formula	theory	result
Σ17(410) copper grain boundary with oxygen replacing the host atom at the roomy site	r2SCAN (on a learned potential's structure, grain ang: 14, mesh ang: 45, relaxed ang: 10)	energy of segregation per defect -1.04 eV
Ir Σ5(310) GB (2× cell) with S_i (site 1) + N_Ir (loose site)	PET-MAD (a learned potential)	energy of segregation per defect -1.19 eV; excess volume 0.885 Å
Cl-doped W Σ19(116) grain boundary (large-volume substitutional site)	HSE06 (on a learned potential's structure, coarse mesh)	energy of segregation per defect -3.45 eV
Σ3(112) GB of Mo with O_i at site 1 and C_i at site 2 (2× cell)	r²SCAN	energy of segregation per defect -1.48 eV; specific grain-boundary energy -1.27 J m-2; excess volume 0.561 Å; RA 1.346 fΩ m²
Σ3(112) Cu grain boundary co-doped with S at interstitial position 1 and O on the small-volume Cu site	PET-MAD (a learned potential)	energy of segregation per defect -0.48 eV; excess volume 1.55 Å
Ru (10-12) grain boundary with C at interstitial site 1	PET-MAD (a learned potential, grain ang: 18, relaxed ang: 13)	energy of segregation per defect -0.12 eV; specific grain-boundary energy 0.62 J m-2; excess volume 0.389 Å
a Σ3(111) grain boundary in Mo with its tight atom taken out	r2SCAN (on a learned potential's structure, mesh ang: 23)	energy of segregation per defect -3.19 eV; specific grain-boundary energy 2.00 J m-2
C-segregated Σ5(210) GB of Cu (2-fold cell, interstitial position 3)	r²SCAN	energy of segregation per defect -0.89 eV; specific grain-boundary energy 0.51 J m-2; excess volume 0.437 Å; RA 0.403 fΩ m²